{"formula": "K2Cd3GeAs4", "sg": "Cm", "xc": "r²SCAN, with independent particles", "imaginary refractive index k of the film at 193 nm": 2.16, "real part of the film's complex refractive index at 193 nm": 1.13, "layer thickness d (OD = 3, λ = 193 nm) [nm]": 52}
{"formula": "Y3As2S", "sg": "Immm", "xc": "r²SCAN+rVV10, with independent particles", "imaginary refractive index k of the film at 193 nm": 1.91, "real part of the film's complex refractive index at 193 nm": 2.02}
{"formula": "Sr3CaAu", "sg": "Cm", "xc": "r²SCAN, with independent particles", "imaginary refractive index k of the film at 193 nm": 1.15, "real part of the film's complex refractive index at 193 nm": 1.02, "layer thickness d (OD = 3, λ = 193 nm) [nm]": 97}
{"formula": "K12Au5Bi", "sg": "Immm", "xc": "r²SCAN, with independent particles", "imaginary refractive index k of the film at 193 nm": 0.89, "real part of the film's complex refractive index at 193 nm": 0.81, "layer thickness d (OD = 3, λ = 193 nm) [nm]": 126}
{"formula": "Hg2Ir2O7", "sg": "Fd-3m", "xc": "r²SCAN, with independent particles", "imaginary refractive index k of the film at 193 nm": 1.10, "real part of the film's complex refractive index at 193 nm": 1.71}
{"formula": "Cu5V2O10", "sg": "P21/c", "xc": "r²SCAN+U with the gap of HSE06, with independent particles", "imaginary refractive index k of the film at 193 nm": 1.04, "real part of the film's complex refractive index at 193 nm": 2.34}
{"formula": "Ca2AuN", "sg": "Cmcm", "xc": "r²SCAN, with independent particles", "imaginary refractive index k of the film at 193 nm": 1.10, "real part of the film's complex refractive index at 193 nm": 1.29}
{"formula": "Sr2CuFeO3S", "sg": "P4/nmm", "xc": "r²SCAN with the gap of HSE06, with independent particles", "imaginary refractive index k of the film at 193 nm": 0.87, "real part of the film's complex refractive index at 193 nm": 2.11, "layer thickness d (OD = 3, λ = 193 nm) [nm]": 121}